Task: estimate the GGA-PBE result for rhombohedral Al5PAs3Sb (space group R3m).
Answer: volume 24.2 Å³ per atom